HSE gives O-vacancy defect near the interface between Al2O3 and Ge(001) (depth 0.4 Å in a-Al2O3 from interface 1, top Ge(001) face/Al2O3, site bound to 2 Ge and 1 Al) (remark: one site in one model; one charge is only metastable; includes a wider rearrangement of the stack; the carrier is trapped on other atoms nearby; its rebonding leaves an atom further out short of a bond; not converged with the cell's size; this method missed its lab check; includes rebonding) a charge transition level above the Ge VBM for -1 → 0, at the fixed geometry of the initial charge state of 0.15 eV, an energy gained by relaxing the defect in charge state 0 from the geometry of charge state -1 of 1.02 eV and a mass-weighted displacement ΔQ between charge states 0 and -1 of 25.1 amu^½ Å. HSE predicts that interstitial H near the interface of SiO2 on Ge(001) (1.0 Å into the amorphous SiO2 from interface 2, bonded to 1 O at charge +1, bonded to 1 Ge at charge -1) (remark: one site in one model; one charge is only metastable; the H stays a proton, with its electrons on the stack's own atoms; this method missed its lab check; includes rebonding) has a charge transition level above the Ge VBM for 0 → +1, at the fixed geometry of the initial charge state of 0.13 eV, an energy gained by relaxing the defect in charge state +1 from the geometry of charge state 0 of 0.71 eV and a mass-weighted displacement ΔQ between charge states +1 and 0 of 6.0 amu^½ Å. HSE predicts that interstitial H near the interface of HfO2 on Ge(001) (7.0 Å into the Ge from interface 1, the upper (001) face of Ge against HfO2, bonded to 2 Ge at charge +1, bonded to 1 Ge at charge -1) (remark: one site in one model; a metastable level; this method missed its lab check; includes rebonding) has a charge transition level above the Ge VBM for -1 → 0, at the fixed geometry of the initial charge state of -0.19 eV, an energy gained by relaxing the defect in charge state 0 from the geometry of charge state -1 of 0.36 eV and a mass-weighted displacement ΔQ between charge states 0 and -1 of 9.0 amu^½ Å. HSE gives a germanium vacancy close to the Ge(001)/GeO2 interface (0.9 Å into the Ge from interface 1, at a site bonded to 2 Ge + 2 O) (remark: one site in one model; a metastable level; includes a wider rearrangement of the stack; the carrier is trapped on other atoms nearby; not converged with the cell's size; this method missed its lab check) a charge transition level above the Ge VBM for -2 → -1, at the fixed geometry of the initial charge state of -0.05 eV, an energy gained by relaxing the defect in charge state -1 from the geometry of charge state -2 of 0.39 eV and a mass-weighted displacement ΔQ between charge states -1 and -2 of 4.9 amu^½ Å.